DFT results

Compound & Symmetry & System & Theory & Magnetic moment [Bohr magnetons per atom] \\
\hline
(010)-oriented VHfO4 surface & P2/c, no. 13 & 10.2 Å film & HSE06 hybrid DFT & 0.17 \\
(101)-oriented CoCr2B2 surface & P4/mbm, no. 127 & 9.1 Å film & r2SCAN meta-GGA & 0.98 \\